Simulation summary

Crystal & Symmetry & Theory & Result \\
\hline
Cd2HgSe2S & #36 & r2SCAN with spin-orbit coupling & overall weight of one spin axis in the VB-edge spin texture with the r2SCAN meta-GGA 78 %; CB-edge spin splitting Δc from r2SCAN 0.000 meV; linear spin-splitting coefficient at the conduction band minimum (r2SCAN) 0.22 eV Å; Rashba character of the spin texture around the conduction band minimum in r²SCAN 100 %; fraction of the CBM spin texture along a single axis (r2SCAN) 55 %; r²SCAN-calculated overall uniaxial share of spin polarisation at the conduction band edge 55 % \\
copper zinc gallium telluride CuZn2GaTe4 & #121 & r2SCAN with spin-orbit coupling & overall weight of one spin axis in the VB-edge spin texture with the r2SCAN meta-GGA 50 %; CB-edge spin splitting Δc from r2SCAN 0.000 meV; linear spin-splitting coefficient at the conduction band minimum (r2SCAN) 0.01 eV Å; Rashba character of the spin texture around the conduction band minimum in r²SCAN 0.00 %; valley splitting energy at the top of the valence band with the r2SCAN meta-GGA 0.000 meV \\